Computed values

According to rev-vdW-DF2, MoPd [Pmma] has an average DOS within approximately ±0.2 eV of the Fermi level of 0.828 states/eV per atom and an avg. Fermi velocity vF of 3.756 10⁵ m/s.